{"formula": "tetragonal CdFe2Ti", "sg": "P4/mmm", "xc": "GGA-PBEsol", "remark": "doubtful", "density of electronic states g(E) within roughly 0.2 eV on either side of the Fermi level [states/eV per atom]": 0.710, "mean carrier speed at the Fermi energy [10⁵ m/s]": 2.121, "spin polarisation near the Fermi level [%]": -82.28, "isotropic shear modulus μ (Hill approximation) [GPa]": 71.68, "Young's modulus (Voigt–Reuss–Hill average) [GPa]": 187.3, "c11 [GPa]": 248.6}
{"formula": "TiCu2Ga5", "sg": "I4/mmm", "case": "+1% biaxial strain in the (001) plane", "xc": "optB88-vdW", "density of electronic states g(E) within roughly 0.2 eV on either side of the Fermi level [states/eV per atom]": 0.340}
{"formula": "Co2NiCuAl4", "sg": "Amm2", "xc": "GGA-PBEsol", "density of electronic states g(E) within roughly 0.2 eV on either side of the Fermi level [states/eV per atom]": 0.501, "isotropic shear modulus μ (Hill approximation) [GPa]": 82.94, "Young's modulus (Voigt–Reuss–Hill average) [GPa]": 214.3, "polycrystalline Poisson's ratio ν (Hill average)": 0.292, "isotropic aggregate V_P [km/s]": 6.782, "polycrystalline transverse sound velocity [km/s]": 3.675}
{"formula": "tetragonal Pt2CoCr", "sg": "P4/mmm", "case": "under biaxial strain of +3% in the (001) plane", "xc": "r²SCAN", "density of electronic states g(E) within roughly 0.2 eV on either side of the Fermi level [states/eV per atom]": 1.137, "mean carrier speed at the Fermi energy [10⁵ m/s]": 2.751, "spin polarisation near the Fermi level [%]": -25.08, "maximum site-projected spin moment [Bohr magnetons]": 3.128}
{"formula": "trigonal RuMo2", "sg": "P-3m1", "xc": "GGA-PBEsol", "density of electronic states g(E) within roughly 0.2 eV on either side of the Fermi level [states/eV per atom]": 1.185, "isotropic shear modulus μ (Hill approximation) [GPa]": 73.66, "Young's modulus (Voigt–Reuss–Hill average) [GPa]": 203.6, "c11 [GPa]": 411.7, "c12 [GPa]": 273.5, "c13 [GPa]": 190.1}
{"formula": "tetragonal PdCo2CrN", "sg": "P4/mmm", "xc": "LDA", "density of electronic states g(E) within roughly 0.2 eV on either side of the Fermi level [states/eV per atom]": 1.505, "spin polarisation near the Fermi level [%]": -11.08, "maximum site-projected spin moment [Bohr magnetons]": 1.167}
{"formula": "rhombohedral ZrSe2", "sg": "R3m", "case": "in the MoSe2 lattice", "xc": "HSE06+D3(BJ)", "density of electronic states g(E) within roughly 0.2 eV on either side of the Fermi level [states/eV per atom]": 0.261, "mean carrier speed at the Fermi energy [10⁵ m/s]": 3.397}
{"formula": "tetragonal Ga4CoMn3", "sg": "P4/mmm", "xc": "r²SCAN-L", "density of electronic states g(E) within roughly 0.2 eV on either side of the Fermi level [states/eV per atom]": 0.406, "spin polarisation near the Fermi level [%]": -18.47, "maximum site-projected spin moment [Bohr magnetons]": 2.629}
{"formula": "rhombohedral Pt", "sg": "R-3m", "case": "under biaxial strain of -2% in the (0001) plane", "xc": "TM", "density of electronic states g(E) within roughly 0.2 eV on either side of the Fermi level [states/eV per atom]": 1.524, "mean carrier speed at the Fermi energy [10⁵ m/s]": 4.263, "strain energy [meV per atom]": 18.01, "mean biaxial stress (tension positive) [GPa]": -10.68}
{"formula": "hexagonal SrCu4CS", "sg": "P-6m2", "xc": "GGA-PBEsol", "density of electronic states g(E) within roughly 0.2 eV on either side of the Fermi level [states/eV per atom]": 0.235}
{"formula": "tetragonal GaHgZr2", "sg": "P4/mmm", "xc": "LDA", "density of electronic states g(E) within roughly 0.2 eV on either side of the Fermi level [states/eV per atom]": 0.762, "mean carrier speed at the Fermi energy [10⁵ m/s]": 3.954}
{"formula": "tetragonal Ga4ZnPd3Sr2", "sg": "P-4m2", "case": "in the Sr2Au3ZnGa4 lattice", "xc": "WC", "density of electronic states g(E) within roughly 0.2 eV on either side of the Fermi level [states/eV per atom]": 0.543}
{"formula": "2H-NbSe2", "sg": "P6_3/mmc", "case": "+2% [11-20] uniaxial strain", "xc": "rVV10", "density of electronic states g(E) within roughly 0.2 eV on either side of the Fermi level [states/eV per atom]": 1.020, "strain energy [meV per atom]": 2.943, "σ_uniaxial (tensile > 0) [GPa]": 2.059}
{"formula": "tetragonal MoV2Si2", "sg": "P4/mbm", "xc": "GGA-PBEsol", "density of electronic states g(E) within roughly 0.2 eV on either side of the Fermi level [states/eV per atom]": 0.881, "isotropic shear modulus μ (Hill approximation) [GPa]": 118.3, "Young's modulus (Voigt–Reuss–Hill average) [GPa]": 299.5, "c11 [GPa]": 388.0, "c12 [GPa]": 164.7, "c13 [GPa]": 141.8}
{"formula": "cubic SrMg", "sg": "Pm-3m", "xc": "GGA-PBEsol", "density of electronic states g(E) within roughly 0.2 eV on either side of the Fermi level [states/eV per atom]": 0.876, "mean carrier speed at the Fermi energy [10⁵ m/s]": 4.659, "isotropic shear modulus μ (Hill approximation) [GPa]": 13.32, "Young's modulus (Voigt–Reuss–Hill average) [GPa]": 33.02, "c11 [GPa]": 30.15, "c12 [GPa]": 16.66}
{"formula": "tetragonal MnTe", "sg": "P4_2/mnm", "xc": "PBEsol+SOC", "remark": "not the ground state", "density of electronic states g(E) within roughly 0.2 eV on either side of the Fermi level [states/eV per atom]": 0.531, "maximum site-projected spin moment [Bohr magnetons]": 4.269, "maximum on-site orbital magnetic moment (absolute value) [Bohr magnetons]": 0.026, "experiment": "MnTe (NiAs type, P63/mmc): ordered moment 5 μB (for Mn)"}
{"formula": "cubic SnHf6Si", "sg": "Pm-3", "case": "in the Hf6WSi lattice", "xc": "MS-PBEl", "density of electronic states g(E) within roughly 0.2 eV on either side of the Fermi level [states/eV per atom]": 1.109}
{"formula": "Ta4Mo3", "sg": "I4/mmm", "case": "+2% uniaxial strain along [100]", "xc": "r²SCAN-L", "density of electronic states g(E) within roughly 0.2 eV on either side of the Fermi level [states/eV per atom]": 0.868, "strain energy [meV per atom]": 4.012, "σ_uniaxial (tensile > 0) [GPa]": 4.407}
{"formula": "tetragonal RhFeZr2", "sg": "P4/mmm", "xc": "mBEEF", "density of electronic states g(E) within roughly 0.2 eV on either side of the Fermi level [states/eV per atom]": 0.586, "mean carrier speed at the Fermi energy [10⁵ m/s]": 4.322, "spin polarisation near the Fermi level [%]": 34.33, "maximum site-projected spin moment [Bohr magnetons]": 1.715}
{"formula": "Sr2Pd4As3Bi", "sg": "P-4m2", "xc": "r²SCAN", "density of electronic states g(E) within roughly 0.2 eV on either side of the Fermi level [states/eV per atom]": 0.493}
{"formula": "tetragonal Pd3Co", "sg": "P4/nmm", "xc": "MS0", "density of electronic states g(E) within roughly 0.2 eV on either side of the Fermi level [states/eV per atom]": 1.219, "spin polarisation near the Fermi level [%]": -54.17, "maximum site-projected spin moment [Bohr magnetons]": 2.057, "experiment": "Pd3Co (phase not stated): ordered moment 2 μB (for Co, neutron diffraction)"}
{"formula": "Sc2MnIr3", "sg": "P-3m1", "xc": "LDA", "density of electronic states g(E) within roughly 0.2 eV on either side of the Fermi level [states/eV per atom]": 0.434, "spin polarisation near the Fermi level [%]": 62.21, "maximum site-projected spin moment [Bohr magnetons]": 3.491}
{"formula": "cubic ZnPd2Cd", "sg": "Fm-3m", "xc": "SCAN", "density of electronic states g(E) within roughly 0.2 eV on either side of the Fermi level [states/eV per atom]": 0.387, "mean carrier speed at the Fermi energy [10⁵ m/s]": 8.359}
{"formula": "tetragonal Ga6IrBa", "sg": "P4/mmm", "xc": "HSE", "density of electronic states g(E) within roughly 0.2 eV on either side of the Fermi level [states/eV per atom]": 0.287}